With revPBE+D3, we obtain for lutetium monosilicide (space group Cmcm) a volume of 19 Å³ per atom.